{"formula": "tantalum tungsten silicide (TaWSi)", "sg": "#62", "xc": "r2SCAN", "formation energy [eV per atom]": -0.39}
{"formula": "nickel rhodium selenide (NiRh₂Se₄)", "sg": "#12", "xc": "r2SCAN", "formation energy [eV per atom]": -0.43}
{"formula": "cesium gold telluride (CsAuTe)", "sg": "#51", "xc": "r2SCAN+rVV10", "formation energy [eV per atom]": -0.79}
{"formula": "Al₂Cs₂O₇Sb₂", "sg": "#164", "xc": "r2SCAN", "formation energy [eV per atom]": -2.33}
{"formula": "ErTiP", "sg": "P4/nmm", "xc": "r2SCAN", "formation energy [eV per atom]": -1.24}
{"formula": "P₂Rb₂S₆", "sg": "#71", "xc": "r2SCAN+rVV10", "formation energy [eV per atom]": -0.82}
{"formula": "Ca-Zn-Sn compound CaZnSn", "sg": "#194", "xc": "r2SCAN", "formation energy [eV per atom]": -0.57}
{"formula": "Sr3CaO4", "sg": "Pm-3m", "xc": "r2SCAN", "formation energy [eV per atom]": -3.00}
{"formula": "K2NHS2O6", "sg": "C2/c", "xc": "r2SCAN", "formation energy [eV per atom]": -1.52}
{"formula": "perovskite CrO₃Tl", "xc": "r2SCAN+U", "formation energy [eV per atom]": -1.61}
{"formula": "La-Ni-In compound La₁₂Ni₅In", "sg": "#71", "case": "non-spin-polarized", "xc": "r2SCAN", "formation energy [eV per atom]": -0.28}
{"formula": "B₂CoFe₄Si", "sg": "#140", "xc": "r2SCAN", "formation energy [eV per atom]": -0.22}
{"formula": "Ca-Ag-Al compound CaAg₄Al₂", "sg": "#139", "xc": "r2SCAN", "formation energy [eV per atom]": -0.22}
{"formula": "barium strontium oxide (Ba₃Sr₄O₇)", "sg": "#166", "xc": "r2SCAN", "formation energy [eV per atom]": -2.86}
{"formula": "Ca₂O₁₀Si₂SnTi", "sg": "#2", "xc": "r2SCAN+rVV10", "formation energy [eV per atom]": -3.09}
{"formula": "Cr2TiSe4", "sg": "C2/m", "xc": "r2SCAN", "formation energy [eV per atom]": -1.01}